Calculations on vacant N site near the boundary between Si3N4 and GaN(1-100) (6.3 Å into the GaN from interface 2, at a site bonded to 4 Ga) with r2SCAN meta-GGA (remark: one site in one model; shallow levels aren't counted) yield a preferred charge state in the p-type limit (Fermi level at the GaN VBM) of 1 e and an equilibrium charge state with EF at the conduction band edge of GaN of 0.00 e.